At the rev-vdW-DF2 level, SiCl/Mo(110) (slab cell with a surface area of 1.12 nm²) (remark: at best metastable in rev-vdW-DF2) shows a work function for an areal density of 0.9 adsorbates per nm² of 5.14 eV, a mean net charge per adsorbate from Bader analysis, coverage 0.9 per nm² of -0.37 e, a work function for an areal density of 12.5 adsorbates per nm² of 5.07 eV and a mean net charge per adsorbate from Bader analysis, coverage 12.5 per nm² of -0.12 e.
According to rev-vdW-DF2, an adlayer of CO on Ru(10-11) (0.93 nm² cell) (remark: a forced packing, past saturation) has a work function for an areal density of 16.2 adsorbates per nm² of 7.29 eV and a mean net charge per adsorbate from Bader analysis, coverage 16.2 per nm² of -0.22 e.
At the rev-vdW-DF2//r2SCAN+rVV10 level, H adsorbed on clean Cu(111), coverage 1.5 nm⁻² (0.66 nm² slab cell) (remark: r2SCAN+rVV10 missed its lab check on level shifts) shows a work function of 5.04 eV and a Δφ vs. the unmodified surface of -0.02 eV.
According to r²SCAN, a free-standing 0.77 nm thick (100) film of Ir in Fm-3m (4 atomic layers, with 6.7 H atoms/nm² adsorbed in an ordered layer on the top face) (remark: this method missed its lab check on elements' work functions) has a mean work function φ (upper and lower surfaces) of 5.66 eV.
At the r2SCAN+rVV10 level, one Rh adatom on unsupported graphene with one missing C atom, under 6% biaxial tension (adsorbed state, 71-atom supercell of the sheet) shows a work function of the face carrying the atom of 4.49 eV.
According to RPBE//r2SCAN+rVV10, initially bare Al(111), after adsorbing 3.6 I per nm² (0.83 nm² cell) (remark: r2SCAN+rVV10 missed its lab check on level shifts) has a work function of 4.49 eV and a Δφ vs. the unmodified surface of 0.47 eV.
According to PBEsol on rescaled r2SCAN geometries, a freestanding [100]-oriented nanowire, 0.58 nm in diameter, of TiSi₂ in Fddd, No. 70 (a shortest and c longest, Ti₃Si₆ per period, 9 atoms in total) (remark: this method missed its lab check on elements' work functions; partly reconstructed from the ideal cut; counted from a Fermi level inside its gap) has a work function of 4.02 eV.
According to PBEsol on rescaled r2SCAN geometries, a freestanding 1.05 nm (110) film of RhAl in Pm3̄m, No. 221 (thickness: 5 atomic layers, adsorbate: O (ordered, top side only), coverage: 8 atoms/nm²) (remark: this method missed its lab check on elements' work functions) has a mean work function φ (upper and lower surfaces) of 5.44 eV.
According to rev-vdW-DF2, CH₂CHCH₂-covered Si-terminated MnP-type RhSi(011) (cell setting b < a < c) (slab cell with a surface area of 1.58 nm²) has a work function for an areal density of 0.6 adsorbates per nm² of 4.41 eV, a mean net charge per adsorbate from Bader analysis, coverage 0.6 per nm² of -0.64 e, a work function for an areal density of 1.9 adsorbates per nm² of 4.19 eV, a mean net charge per adsorbate from Bader analysis, coverage 1.9 per nm² of -0.96 e, a work function for an areal density of 2.5 adsorbates per nm² of 4.08 eV and a mean net charge per adsorbate from Bader analysis, coverage 2.5 per nm² of -1.05 e.
According to r2SCAN+rVV10, Pd on Zr(0001) in pseudomorphic registry (coverage of 1 monolayer) (remark: the slab's magnetism may be an artefact) has a work function of 4.18 eV, a nearest-neighbour distance between first-layer atoms and substrate Zr atoms of 2.70 angstrom, an absolute Hirshfeld spin moment per atom of the top layer of 0.00 μB and a top-layer ε_d relative to E_F of -2.51 eV.
According to rev-vdW-DF2, NO/NbSi₂(101̄2) adlayer system with Si termination (slab cell with a surface area of 1.53 nm²) (remark: the surface itself rearranges; at best metastable in rev-vdW-DF2) has a work function for an areal density of 7.8 adsorbates per nm² of 5.93 eV, a mean net charge per adsorbate from Bader analysis, coverage 7.8 per nm² of -1.66 e, a work function for an areal density of 9.8 adsorbates per nm² of 6.21 eV, a mean net charge per adsorbate from Bader analysis, coverage 9.8 per nm² of -1.74 e, a work function for an areal density of 10.4 adsorbates per nm² of 5.94 eV and a mean net charge per adsorbate from Bader analysis, coverage 10.4 per nm² of -1.45 e.
At the RPBE on rescaled r2SCAN geometries level, a free-standing 1.12 nm thick (111) film of RuAl in Pm-3m (13 atomic layers, both faces Al-terminated, with 6.5 H atoms/nm² adsorbed in an ordered layer on the top face) (remark: this method missed its lab check on elements' work functions) shows a mean work function φ (upper and lower surfaces) of 4.44 eV.
According to r²SCAN, a freestanding 0.76 nm (100) film of Rh in Fm3̄m, No. 225 (thickness: 4 atomic layers, adsorbate: N (ordered, top side only), coverage: 6.9 atoms/nm²) (remark: this method missed its lab check on elements' work functions) has a mean work function φ (upper and lower surfaces) of 5.26 eV.
According to rev-vdW-DF2, CH-covered Al/Ir-terminated IrAl(110) (slab cell with a surface area of 1.02 nm²) has a work function for an areal density of 1.0 adsorbates per nm² of 4.95 eV, a mean net charge per adsorbate from Bader analysis, coverage 1.0 per nm² of -0.46 e, a work function for an areal density of 3.9 adsorbates per nm² of 4.68 eV, a mean net charge per adsorbate from Bader analysis, coverage 3.9 per nm² of -0.99 e, a work function for an areal density of 5.9 adsorbates per nm² of 4.49 eV and a mean net charge per adsorbate from Bader analysis, coverage 5.9 per nm² of -0.92 e.
At the rev-vdW-DF2 level, a layer of adsorbed F atoms on Si-terminated ZrSi₂(021) (c < a < b setting) (slab cell with a surface area of 0.92 nm²) (remark: the surface itself rearranges; may be far too high, as forms that rebuild the surface were set aside) shows a work function for an areal density of 15.3 adsorbates per nm² of 5.99 eV, a mean net charge per adsorbate from Bader analysis, coverage 15.3 per nm² of -0.85 e, a work function for an areal density of 17.5 adsorbates per nm² of 5.92 eV, a mean net charge per adsorbate from Bader analysis, coverage 17.5 per nm² of -0.84 e, a work function for an areal density of 18.6 adsorbates per nm² of 6.24 eV and a mean net charge per adsorbate from Bader analysis, coverage 18.6 per nm² of -0.84 e.
According to r2SCAN+rVV10, Fe on Os(0001) in pseudomorphic registry (coverage of 1 monolayer) has a work function of 4.68 eV, a nearest-neighbour distance between first-layer atoms and substrate Os atoms of 2.55 angstrom, a mean Bader charge per first-layer atom of 0.21 e, an absolute Hirshfeld spin moment per atom of the top layer of 3.05 μB and a top-layer ε_d relative to E_F of -1.41 eV.
According to rev-vdW-DF2, a layer of adsorbed methylcyclopentadienyl on Pt(111) (slab cell with a surface area of 1.29 nm²) has a work function for an areal density of 0.8 adsorbates per nm² of 4.82 eV, a mean net charge per adsorbate from Bader analysis, coverage 0.8 per nm² of 0.15 e, a work function for an areal density of 1.6 adsorbates per nm² of 4.21 eV, a mean net charge per adsorbate from Bader analysis, coverage 1.6 per nm² of 0.06 e, a work function for an areal density of 2.3 adsorbates per nm² of 3.81 eV and a mean net charge per adsorbate from Bader analysis, coverage 2.3 per nm² of -0.03 e.
According to rev-vdW-DF2, (101̄1)-oriented, silicon-terminated hexagonal MoSi₂ with an atomic iodine overlayer (slab cell with a surface area of 1.07 nm²) has a work function for an areal density of 5.6 adsorbates per nm² of 4.80 eV and a mean net charge per adsorbate from Bader analysis, coverage 5.6 per nm² of -0.37 e.
At the rev-vdW-DF2 level, an adlayer of iPr-dad on Co/Si-terminated CoSi2(110) (1.62 nm² cell, iPr-dad: 1,4-diisopropyl-1,4-diazabutadiene) shows a work function for an areal density of 2.5 adsorbates per nm² of 2.75 eV and a mean net charge per adsorbate from Bader analysis, coverage 2.5 per nm² of -2.16 e.
At the RPBE//r2SCAN+rVV10 level, TiN(111), with a full layer of O in the places of the next N, after adsorbing 19.4 F per nm² (0.93 nm² slab cell) (remark: a rebuilt layer, which a real surface needn't reach) shows a work function of 6.99 eV and a Δφ vs. the unmodified surface of 1.62 eV.
At the r2SCAN+rVV10 level, Ni on Pd(110) in pseudomorphic registry (3 atomic layers) (remark: the slab's magnetism may be an artefact; two layers have merged into one denser, buckled layer) shows a work function of 4.91 eV, a nearest-neighbour distance between first-layer atoms and substrate Pd atoms of 2.48 angstrom, a mean Bader charge per first-layer atom of 0.16 e, an absolute Hirshfeld spin moment per atom of the top layer of 0.91 μB and a top-layer ε_d relative to E_F of -1.75 eV.
According to r2SCAN+rVV10, initially bare RuO₂(110) with 0.9 O per nm² removed and 2 Cl put in place of each (1.18 nm² slab cell) has a work function of 6.10 eV and a Δφ vs. the unmodified surface of 0.42 eV.
According to rev-vdW-DF2, an adlayer of NH on N-terminated ε-TaN(10-11) (1.12 nm² cell) (remark: the surface itself rearranges; a forced packing, past saturation) has a work function for an areal density of 16.1 adsorbates per nm² of 3.95 eV, a mean net charge per adsorbate from Bader analysis, coverage 16.1 per nm² of -0.76 e, a work function for an areal density of 17.0 adsorbates per nm² of 4.15 eV and a mean net charge per adsorbate from Bader analysis, coverage 17.0 per nm² of -0.75 e.
At the RPBE//r2SCAN+rVV10 level, initially bare NiAl(110), after adsorbing 4.3 I per nm² (0.92 nm² cell) (remark: r2SCAN+rVV10 missed its lab check on level shifts) shows a work function of 3.91 eV and a Δφ vs. the unmodified surface of -0.71 eV.